a cluster of 2 Rh atoms on the bare monoclinic ZrO2(-111) surface (lowest-energy structure found, unreacted with the surface) was studied in r2SCAN+rVV10 (remark: this method missed its lab check; rests on an intact structure that is metastable against reacting with the surface), where its energy gain per atom on clustering of isolated adatoms (positive if clustering is favourable) equals 0.66 eV and its binding energy of one atom to the rest of the adsorbed cluster, relative to an isolated adatom (positive if bound) equals 1.32 eV.
a 5-atom Mn cluster on β-Si3N4(10-10) with 4.5 NH2 and 4.5 NH per nm² (lowest form found, unreacted with the surface) was studied in r2SCAN+rVV10 (remark: this method missed its lab check), where its energy gain per atom on clustering of isolated adatoms (positive if clustering is favourable) equals 1.03 eV, its per-atom atomisation energy of the adsorbed cluster into gas-phase atoms, leaving the clean slab equals 1.69 eV and its energy required to break up into separate 3- and 2-atom clusters on the surface equals 2.45 eV.
an adsorbed iron cluster of 4 atoms on clean ZrN(100) (lowest-energy structure found, unreacted with the surface) was studied in r2SCAN+rVV10 (remark: this method missed its lab check; its magnetic state differs between methods), where its energy gain per atom on clustering of isolated adatoms (positive if clustering is favourable) equals 0.44 eV, its binding energy of one atom to the rest of the adsorbed cluster, relative to an isolated adatom (positive if bound) equals 1.19 eV, its energy per atom relative to the bulk metal equals 1.32 eV, its per-atom atomisation energy of the adsorbed cluster into gas-phase atoms, leaving the clean slab equals 3.56 eV and its energy required to break up into separate 2- and 2-atom clusters on the surface equals 1.51 eV.
Within PBEsol, 2-atom iridium cluster on the (111) surface of aluminum (most stable structure found, including reactions with the surface) (remark: the same calculation in r2SCAN+rVV10 missed its lab check; it reacts with the surface, and a lower structure may well be missing) is found to have an energy gain per atom on clustering of isolated adatoms (positive if clustering is favourable) of 0.14 eV, an energy per atom relative to the bulk metal of -1.18 eV and a per-atom atomisation energy of the adsorbed cluster into gas-phase atoms, leaving the clean slab of 9.55 eV.
Within rev-vdW-DF2, a cluster of 3 Mg atoms on adsorbate-free Si(100) in the p(2×2) buckled-dimer reconstruction (lowest-energy structure found, unreacted with the surface) (remark: the same calculation in r2SCAN+rVV10 missed its lab check; may include a change of the surface itself; a cluster fell apart in this method; the heaped form may be barely stable, or a saddle) is found to have an energy gain per atom on clustering of isolated adatoms (positive if clustering is favourable) of -0.08 eV and a binding energy of one atom to the rest of the adsorbed cluster, relative to an isolated adatom (positive if bound) of 0.02 eV.
Within rev-vdW-DF2, the Fe_6 cluster on α-cristobalite SiO2(101) (2.4 OSiMe3/nm², 2.4 OH/nm²) (lowest-energy structure found, unreacted with the surface) (remark: the same calculation in r2SCAN+rVV10 missed its lab check; may include a change of the surface itself; an atom lies within the surface; includes the cost of raising sunken adatoms to the surface; rests on an intact structure that is metastable against reacting with the surface) is found to have an energy gain per atom on clustering of isolated adatoms (positive if clustering is favourable) of 2.21 eV and a binding energy of one atom to the rest of the adsorbed cluster, relative to an isolated adatom (positive if bound) of 2.76 eV.
Within PBEsol, Zn_5/(2×1)-O/W(110) (θ_O = 0.5 ML, O at 3-fold hollow sites) (lowest-energy structure found, unreacted with the surface) (remark: the same calculation in r2SCAN+rVV10 missed its lab check; a larger cell may hold a lower, longer shape; the flat form isn't level) is found to have an energy gain per atom on clustering of isolated adatoms (positive if clustering is favourable) of 0.18 eV, a binding energy of one atom to the rest of the adsorbed cluster, relative to an isolated adatom (positive if bound) of 0.40 eV, an energy per atom relative to the bulk metal of 0.32 eV, a per-atom atomisation energy of the adsorbed cluster into gas-phase atoms, leaving the clean slab of 1.26 eV and an energy required to break up into separate 3- and 2-atom clusters on the surface of -0.10 eV.